Ir2Y3Er4Po2 in Imm2, element: F | r2SCAN (remark: 4f levels left out) | average binding energy per F atom in the voids: 5.73 eV | volumetric swelling on fluorine uptake: 1.7 % | incorporated F content x (atoms/f.u.): 1 | energy of the F-filled structure relative to competing phases: 18 meV/atom | mean fluorine binding energy in the F-filled host: 5.73 eV